First-principles data

When an O vacancy near the interface of HfO2/SiO2 on Si(001) (model 2) (0.5 Å into the Si from interface 1, the upper (001) face of Si against SiO2, total charge 0, reaction: Si-Si + H2O → Si-OH + H-Si) is calculated with DFT-HSE06 (remark: one path at one site in one model; not checked against measurements), the activation energy of the forward reaction is 1.45 eV, the reverse barrier is 1.63 eV and the reaction energy (negative = exothermic) is -0.18 eV.
When Si dangling bond with three N back-bonds near the SiO2-on-Si3N4 interface (6.8 Å into the amorphous Si3N4 from interface 1, total charge 0, reaction: Si-H → bare Si + H on a nearby anion) is calculated with DFT-HSE06 (remark: one path at one site in one model; not checked against measurements), the activation energy of the forward reaction is 2.58 eV, the reverse barrier is 0.68 eV and the reaction energy (negative = exothermic) is 1.90 eV.
When a regular Al-O bond near the interface of Al2O3 on 4H-SiC(0001) (1.3 Å into the amorphous Al2O3 from interface 1, the Si face, (0001), of 4H-SiC against Al2O3, total charge 0, reaction: Al-O + H2 → Al-H + H-O) is calculated with DFT-r2SCAN (remark: one path at one site in one model; the bonds that change differ from those named; not checked against measurements), the activation energy of the forward reaction is 1.23 eV, the reverse barrier is 0.35 eV and the reaction energy (negative = exothermic) is 0.88 eV.
We ran DFT-r2SCAN on a regular O atom near the interface of amorphous SiO2 on rutile SnO2(101) (1.9 Å into the amorphous SiO2 from interface 1, total charge +1, reaction: O-H → H on another O, sought towards the channel's middle) (remark: one path at one site in one model; a route with other bond changes is lower; not checked against measurements) and found that its activation energy of the forward reaction is 1.08 eV and its reverse barrier is 0.32 eV.
We ran RPBE on a regular aluminum–oxygen bond near the interface of amorphous Al2O3 on SnO(001) (0.4 Å into the amorphous Al2O3 from interface 1, total charge 0, reaction: Al-O + HF → Al-F + H-O) (remark: one path at one site in one model; the bonds that change differ from those named; an end point may not be fully relaxed; may include a change elsewhere in the stack; more than one step, with one saddle converged; the path dips below its start; HSE06 and r2SCAN have different tops; not checked against measurements) and found that its activation energy of the forward reaction is 0.45 eV.
When a dangling-bond center P2O≡In• near the interface between Al2O3 and an In-terminated InP(001) substrate (0.5 Å into the InP from interface 1, the upper cation-terminated (001) face of InP against Al2O3, total charge 0, reaction: In• + HCl → In-Cl + H) is calculated with RPBE (remark: one path at one site in one model; the released atom ends up bonded, not free; a higher saddle may be missing; not checked against measurements), the activation energy of the forward reaction is 0.45 eV.
When an O vacancy in the interfacial region between an amorphous Al2O3 film and the ZnO(11-20) substrate (3.8 Å into the ZnO from interface 1, total charge +2, reaction: H in the O vacancy + H on a nearby anion → the vacancy + H2) is calculated with DFT-HSE06 (remark: one path at one site in one model; not checked against measurements), the activation energy of the forward reaction is 2.23 eV, the reverse barrier is 0.54 eV and the reaction energy (negative = exothermic) is 1.69 eV.
We ran r2SCAN+rVV10 on an O vacancy near the interface of SiO2 on the polar faces of Al0.25Ga0.75N (1.1 Å into the amorphous SiO2 from interface 2, the N face, (000-1), of Al0.25Ga0.75N against SiO2, total charge 0, reaction: Si-Si + a free H atom → Si• + H-Si, or a bridge of H) (remark: one path at one site in one model; not checked against measurements) and found that its activation energy of the forward reaction is 0.40 eV, its reverse barrier is 1.62 eV and its reaction energy (negative = exothermic) is -1.22 eV.
When a dangling bond on an As atom back-bonded to one As, one Ga and one In, near the interface between Al2O3 and In0.5Ga0.5As(001) terminated by As (1.3 Å into the In0.5Ga0.5As from interface 1, the upper As-terminated (001) face of In0.5Ga0.5As against Al2O3, total charge 0, reaction: among the atoms of As• + HCl, a step that breaks Al-O and Cl-H and forms As-H, Al-Cl, O-Al, O-Al, Al-O and Al-Cl) is calculated with DFT-HSE06 (remark: one path at one site in one model; a more direct path may be much lower; may include a change elsewhere in the stack; not checked against measurements), the activation energy of the forward reaction is 0.06 eV.
We ran RPBE on a Ga dangling bond (backed by three N) near the interface of SiO2 on the polar faces of GaN (0.7 Å into the GaN from interface 1, the Ga face, (0001), of GaN against SiO2, total charge 0, reaction: among the atoms of Ga-H + NH3, a step that breaks Ga-H and N-H and forms Ga-N and H-H) (remark: one path at one site in one model; a more direct path may be much lower; not checked against measurements) and found that its activation energy of the forward reaction is 1.57 eV and its reverse barrier is 0.39 eV.
When an O vacancy near the interface of GeO2 on Ge(001) (model 2) (1.5 Å into the Ge from interface 1, total charge 0, reaction: Ge-Ge + H2 → Ge-H + H-Ge) is calculated with HISS (remark: one path at one site in one model; not checked against measurements), the activation energy of the forward reaction is 2.74 eV.
We ran RPBE on an O vacancy near the interface of SiO2 on the polar faces of 4H-SiC (5.2 Å into the amorphous SiO2 from interface 1, the Si face, (0001), of 4H-SiC against SiO2, total charge 0, reaction: Si-Si + NH3 → Si-NH2 + H-Si) (remark: one path at one site in one model; an end point may not be fully relaxed; more than one step, with one saddle converged; the path dips below its start; the reactants have a lower arrangement; not checked against measurements) and found that its activation energy of the forward reaction is 1.18 eV.
We ran HISS on Al2SiO5/GaN(0001) interface with a nearby nitrogen vacancy (6.2 Å into the GaN from interface 2, the N face, (000-1), of GaN against Al2SiO5, total charge +1, reaction: the N vacancy + H2 → 2 H on its cations) (remark: one path at one site in one model; the H2 is bound to the site; the start is hardly a minimum; not checked against measurements) and found that its activation energy of the forward reaction is 0.01 eV and its reaction energy (negative = exothermic) is -2.10 eV.
We ran RPBE on model 2 of the a-HfO2/a-SiO2 interface with a nearby oxygen vacancy (0.3 Å into the amorphous HfO2 from interface 1, total charge 0, reaction: the O vacancy + H2 → 2 H on its cations) (remark: one path at one site in one model; the H2 is bound to the site; may include a change elsewhere in the stack; the start was held apart, and is no minimum; a doubtful saddle; no saddle lies above both ends; not checked against measurements) and found that its activation energy of the forward reaction is 0.00 eV.
When a regular Zr-O bond near the interface of amorphous ZrO2 on amorphous Al2O3 (1.3 Å into the amorphous ZrO2 from interface 1, total charge 0, reaction: Zr-O + H2 → Zr-H + H-O) is calculated with HISS (remark: one path at one site in one model; an end point may not be fully relaxed; more than one step, with one saddle converged; not checked against measurements), the activation energy of the forward reaction is 0.48 eV.
We ran r2SCAN+rVV10 on the •Ge≡Ge3 defect near the HfO2/Ge(001) interface (0.7 Å into the Ge from interface 2, the lower (001) face of Ge against HfO2, total charge 0, reaction: Ge-H + H2O → Ge-OH + H2) (remark: one path at one site in one model; may include a change elsewhere in the stack; not checked against measurements) and found that its activation energy of the forward reaction is 1.38 eV, its reverse barrier is 1.64 eV and its reaction energy (negative = exothermic) is -0.26 eV.